Si(111) with a single fluorine atom chemisorbed on each first-layer silicon atom, etch step (*Si)3SiF + NH3(g) → (*Si)3Si(NH2) + HF(g) (NH3 replacing F), in-plane cell area of 1.15 nm² | transition-state theory on r2SCAN+rVV10 (remark: this method missed its lab check on barriers; the products lie above the transition state) | log10 of the rate of crossing the barrier in s⁻¹ (from the gas at 1 Torr, per free site, 25 °C): -0.9 | log10 of the rate of crossing the barrier in s⁻¹ (from the gas at 1 Torr, per free site, 250 °C): 0.1 | log10 of the rate of crossing the barrier in s⁻¹ (from the gas at 1 Torr, per free site, 600 °C): 0.7 | log10 of the rate constant of crossing the barrier in s⁻¹ (from the adsorbed state, 25 °C): 5.1 | log10 of the rate constant of crossing the barrier in s⁻¹ (from the adsorbed state, 250 °C): 8.2 | log10 of the rate constant of crossing the barrier in s⁻¹ (from the adsorbed state, 600 °C): 9.9
amorphous SiO2 surface bearing 4.1 OH per square nanometre, etch step (*O)SiF3 + HF(g) → *OH + SiF4(g) (HF breaking the last Si-O back bond; once the site has reacted with 2 HF), bonded neighbors of one Si in the initial state: F (1.57 Å), F (1.57 Å), F (1.57 Å), O (1.59 Å), lateral cell area 1.45 nm² | transition-state theory on RPBE//r2SCAN+rVV10 (remark: r2SCAN+rVV10 missed its lab check on barriers; one patch of a glass that a learned potential made; one site of one small amorphous model; the surface is metastable, as it has a lower form) | log10 of the rate of crossing the barrier in s⁻¹ (from the gas at 1 Torr, per free site, 250 °C): -8.5 | log10 of the rate of crossing the barrier in s⁻¹ (from the gas at 1 Torr, per free site, 600 °C): -4.2 | log10 of the rate constant of crossing the barrier in s⁻¹ (from the adsorbed state, 25 °C): -12.6 | log10 of the rate constant of crossing the barrier in s⁻¹ (from the adsorbed state, 250 °C): -1.9 | log10 of the rate constant of crossing the barrier in s⁻¹ (from the adsorbed state, 600 °C): 3.8
(100) surface of Si0.5Ge0.5 in the 2×1 reconstruction with one H at each end of every dimer, etch step H2O2(g) → H2O (near the surface, with no covalent bond to it) + O (on the site's neighbour Si and a further Ge), with the surface's Si-Ge parted (the first reaction of H2O2 near the Si-Si back bond of (*Ge)(*GeH)(*Si)SiH), at a site with one Si that starts bonded to Si at 2.36, Si at 2.36, Si at 2.39 and Ge at 2.41 Å, 1.22 nm² cell | transition-state theory on HSE06-D3(BJ)//r2SCAN+rVV10 (remark: r2SCAN+rVV10 missed its lab check on barriers; another bond may react more easily; one random arrangement of the alloy) | log10 of the rate of crossing the barrier in s⁻¹ (from the gas at 1 Torr, per free site, 25 °C): -11.6 | log10 of the rate of crossing the barrier in s⁻¹ (from the gas at 1 Torr, per free site, 250 °C): -5.4 | log10 of the rate of crossing the barrier in s⁻¹ (from the gas at 1 Torr, per free site, 600 °C): -1.8 | log10 of the rate constant of crossing the barrier in s⁻¹ (from the adsorbed state, 25 °C): -5.5 | log10 of the rate constant of crossing the barrier in s⁻¹ (from the adsorbed state, 250 °C): 2.2 | log10 of the rate constant of crossing the barrier in s⁻¹ (from the adsorbed state, 600 °C): 6.4
β-Si3N4(0001) with 6.0 NH2 and 6.0 NH per nm², reaction N-H* + Si2Cl6 → N-SiCl3* + SiHCl3 (first ligand exchange; SiCl3 = trichlorosilyl), 1.50 nm² cell | transition-state theory on r2SCAN+rVV10 (remark: this method missed its lab check on barriers; a higher saddle may lie on the way) | log10 of the rate of crossing the barrier in s⁻¹ (from the gas at 1 Torr, per free site, 100 °C): -5.1 | log10 of the rate of crossing the barrier in s⁻¹ (from the gas at 1 Torr, per free site, 200 °C): -4.0 | log10 of the rate of crossing the barrier in s⁻¹ (from the gas at 1 Torr, per free site, 300 °C): -3.3 | log10 of the rate of crossing the barrier in s⁻¹ (from the gas at 1 Torr, per free site, 400 °C): -2.8
clean c(4×4)α-reconstructed GaAs(001) surface, reaction AsH3(g) → AsH2* + H* (dissociative adsorption; AsH2 goes to the Ga atom and H to the As atom) at the two atoms of one dimer (bare Ga and bare As), middle dimer in its block, cell area 1.28 nm² | transition-state theory on RPBE//r2SCAN+rVV10 (remark: r2SCAN+rVV10 missed its lab check on barriers) | log10 of the rate of crossing the barrier in s⁻¹ (from the gas at 1 Torr, per free site, 400 °C): -5.3 | log10 of the rate of crossing the barrier in s⁻¹ (from the gas at 1 Torr, per free site, 550 °C): -3.8 | log10 of the rate of crossing the barrier in s⁻¹ (from the gas at 1 Torr, per free site, 700 °C): -2.7
H/Ge(001)-(2×1), reaction Si3H8(g) + H* → SiH3* + Si2H6(g) (exchange with a surface group; the molecule's Si atom gives one of its own H atoms to the leaving group, and takes the surface's) at a surface Ge atom, surface supercell of 2.56 nm² | transition-state theory on ωB97M-V//r2SCAN+rVV10 with a CCSD(T) cluster correction (remark: not checked against measurements; a higher saddle may lie on the way) | log10 of the rate of crossing the barrier in s⁻¹ (from the gas at 1 Torr, per free site, 300 °C): -11.9 | log10 of the rate of crossing the barrier in s⁻¹ (from the gas at 1 Torr, per free site, 400 °C): -9.9 | log10 of the rate of crossing the barrier in s⁻¹ (from the gas at 1 Torr, per free site, 500 °C): -8.5 | log10 of the rate constant of crossing the barrier in s⁻¹ (from the adsorbed state, 300 °C): -4.8 | log10 of the rate constant of crossing the barrier in s⁻¹ (from the adsorbed state, 400 °C): -2.2 | log10 of the rate constant of crossing the barrier in s⁻¹ (from the adsorbed state, 500 °C): -0.2
adsorbate-free AlN(10-10), reaction SiH4(g) → SiH3* + H* (dissociative adsorption; SiH3 goes to the N atom and H to the Al atom) at two bonded surface atoms (bare Al and bare N), surface supercell of 1.23 nm² | transition-state theory on HSE06-D3(BJ)//r2SCAN+rVV10 (remark: r2SCAN+rVV10 missed its lab check on barriers) | log10 of the rate of crossing the barrier in s⁻¹ (from the gas at 1 Torr, per free site, 1350 °C): 4.6 | log10 of the rate of crossing the barrier in s⁻¹ (from the gas at 1 Torr, per free site, 1600 °C): 4.4
otherwise hydrogen-covered (000-1) face of 4H-SiC with bilayer steps, reaction N2(g) → N2* (addition to dangling bonds; one N atom bonds to each site) at an atom of a step's edge and the lower terrace's nearest (bare Si and bare C), surface supercell of 2.62 nm² | transition-state theory on RPBE//r2SCAN+rVV10 (remark: r2SCAN+rVV10 missed its lab check on barriers; a barrierless path may exist) | log10 of the rate of crossing the barrier in s⁻¹ (from the gas at 1 Torr, per free site, 1100 °C): 3.3 | log10 of the rate of crossing the barrier in s⁻¹ (from the gas at 1 Torr, per free site, 1350 °C): 3.5 | log10 of the rate of crossing the barrier in s⁻¹ (from the gas at 1 Torr, per free site, 1600 °C): 3.7
pristine tetragonal SrTiO3(001) with SrO termination, etch step CF3I(g) → CF3 (on 1 O and 2 Sr) + I (on 2 Sr) (CF3I breaking its C-I bond), cell area 1.21 nm² | transition-state theory on rev-vdW-DF2//r2SCAN+rVV10 (remark: not checked against measurements) | log10 of the rate of crossing the barrier in s⁻¹ (from the gas at 1 Torr, per free site, 250 °C): -6.0 | log10 of the rate of crossing the barrier in s⁻¹ (from the gas at 1 Torr, per free site, 600 °C): -2.7 | log10 of the rate constant of crossing the barrier in s⁻¹ (from the adsorbed state, 25 °C): -14.5 | log10 of the rate constant of crossing the barrier in s⁻¹ (from the adsorbed state, 250 °C): -2.8 | log10 of the rate constant of crossing the barrier in s⁻¹ (from the adsorbed state, 600 °C): 3.5